* Sb₃Se₂Te₂(010) slab (C2/m), 10.7 Å film: hybrid DFT (HSE06) (remark: doubtful: it includes the strain energy of another functional's geometry) surface energy 0.23 J/m2
* L12 Ir₃Ti(311) slab (Pm3̄m), 3.5 Å film: r2SCAN+SOC (remark: doubtful: it includes the strain energy of another functional's geometry) surface energy 3.15 J/m2
* InNOZn(010) slab (Pmc2₁), 17.4 Å film: TM (remark: doubtful: it includes the strain energy of another functional's geometry) surface energy 1.75 J/m2
* Al₅Ti(010) slab (C2/m), 17.1 Å film: EAM (force field) surface energy 0.93 J/m2
* Ge₄S₂SeTe(010) slab (P2₁/m), 9.8 Å film: WC (remark: doubtful: it includes the strain energy of another functional's geometry) surface energy 0.32 J/m2
* Co₂In₄Sc₅(100) slab (Pbam), 3.7 Å film: DFT (r2SCAN) surface energy 1.29 J/m2
* ZrSnO4 (I-4m2), (100) surface, 7.9 Å film: r2SCAN+D3(BJ)-ATM surface energy 1.23 J/m2
* RuPtNi2Al4 (P4mm), (110) surface, 8.5 Å film: DFT (PBEsol) surface energy 1.77 J/m2
* Pb₃S₂Se(100) slab (Immm), 8.4 Å film: HISS (remark: doubtful: it includes the strain energy of another functional's geometry) surface energy 0.24 J/m2
* Ga2STe2 (Imm2), (100) surface, 6.2 Å film: DFT (r2SCAN) surface energy 0.37 J/m2
* YbPb (P4/mmm), (101) surface, 5.5 Å film: DFT (PBEsol) surface energy 0.69 J/m2
* FeLaSi₂(001) slab (Cmcm), 6.0 Å film: MACE-MPA-0 (machine-learned potential) surface energy 1.35 J/m2
* BaCaSr₄(110) slab (P4/mmm), 6.7 Å film: r2SCAN+SOC (remark: doubtful: it includes the strain energy of another functional's geometry) surface energy 0.37 J/m2
* TiMnIrGe (F-43m), (110) surface, 8.4 Å film: DFT (PBEsol) surface energy 2.16 J/m2
* La6GeTe5 (C2/m), (010) surface, 6.7 Å film: hybrid DFT (HSE06) (remark: doubtful: it includes the strain energy of another functional's geometry) surface energy 0.64 J/m2
* FeCoPtNi (I-4m2), (100) surface, 7.3 Å film: PET-OMat-S (machine-learned potential) surface energy 2.26 J/m2
* VFePt2 (Pmmn), (100) surface, 4.3 Å film: DFT (PBEsol) (remark: doubtful) surface energy 2.24 J/m2
* VMo2 (C2/m), (001) surface, 4.4 Å film: r2SCAN+rVV10 surface energy 3.31 J/m2
* AlZn(100) slab (P4/nmm), 4.2 Å film: DFT (r2SCAN) surface energy 1.06 J/m2
* AlP₃Si(100) slab (Pnma), 8.8 Å film: DFT (PBEsol) (remark: doubtful: the cells may differ in a second way, such as a distortion that only some of them made, so their differences needn't come from the stated change) surface energy 0.84 J/m2
* Rb2HgGeSe4 (I-4), (100) surface, 15.5 Å film: r2SCAN+SOC (remark: doubtful: it includes the strain energy of another functional's geometry) surface energy 0.17 J/m2
* Ti3WRu4 (R-3m), (11-20) surface, 4.3 Å film: HSE12s (remark: doubtful: it includes the strain energy of another functional's geometry) surface energy 2.59 J/m2
* LaPdSiZn₂(100) slab (Imm2), 8.5 Å film: DFT (r2SCAN) surface energy 1.16 J/m2
* FePdSb₄(001) slab (P2₁/c), 9.6 Å film: hybrid DFT (HSE06) (remark: doubtful: it includes the strain energy of another functional's geometry) surface energy 0.47 J/m2